DFT results

Crystal  System  Method  Largest opening diameter after removal of the most weakly bound molecule [Å]  Projected vdW area of the molecules per unit surface area, overlaps counted once  Largest opening diameter [Å]  Mean h$_{top}$ of the molecules, measured from the surface [Å]
clean tungsten (110) surface  full inhibitor layer of isopropanol (bound by iPrOH → C3H7O* + ½ H2), inhibitor coverage 4.0 nm⁻² (molecules), 1.48 nm² cell  r2SCAN+rVV10  2.4  0.89  1.3  4.6